Q: What does r²SCAN+rVV10 give for one adsorbed Al atom on a (110)-oriented Ta substrate compressed by 1.5% along both in-plane directions?
A: The distance to the nearest Ta atom (at the easiest hop's saddle) is 2.63 Å, the height above the clean surface's outermost atom (at the easiest hop's saddle) is 2.08 Å, the Bader charge (at the easiest hop's saddle) is 0.11 e and the magnitude of its Hirshfeld spin moment (at the easiest hop's saddle) is 0.00 μB.